{"compound": "InGaAl4N3P3", "space_group": "Cm", "system": "-3% uniaxial strain parallel to [100]", "method": "SevenNet-l3i5 (machine-learned potential)", "remark": "without LO-TO splitting", "ω_max(Γ) [cm^-1]": 612}
{"compound": "NaAg3ZrSe4", "space_group": "P-43m", "method": "DFT-r2SCAN", "lowest zone-centre optic mode frequency (negative when imaginary) [cm^-1]": 34.13, "direction-averaged optical dielectric constant": 5.224, "directionally averaged long-wavelength refractive index": 2.286, "double refraction (n_e − n_o)": 0.000}